DFT results

crystal & space group & functional & remark & result \\
\hline
BiMnVO5 & P-1 & r²SCAN+U and HSE06 & - & ε_∞ 4.52; ε_ion 11.7; refractive index 2.13; double refraction 0.166; sub-bandgap reflectance 0.130; electronic polarizability 14.6 Å³ per formula unit \\
Mg2Ga2Se3S2 & P-3m1 & r²SCAN+rVV10 and r²SCAN & - & centre of the most intense infrared absorption band 260 cm-1; integrated IR intensity (strongest peak) 1294 km/mol; ΣI_IR 2875 km/mol; frequency of the highest polar LO mode 454 cm-1 \\
shannonite (dilead oxide carbonate) & - & DFT-r2SCAN & signs depend on the cell's orientation & piezoelectric coefficient d14 9.4 pC/N; piezoelectric coefficient d25 1.2 pC/N; piezoelectric coefficient d36 -9.2 pC/N \\
pyrochlore yttrium ruthenate & - & DFT-r2SCAN & - & average on-site IFC (Y) 194 N/m; average on-site IFC (Ru) 447 N/m; average on-site IFC (O) 202 N/m \\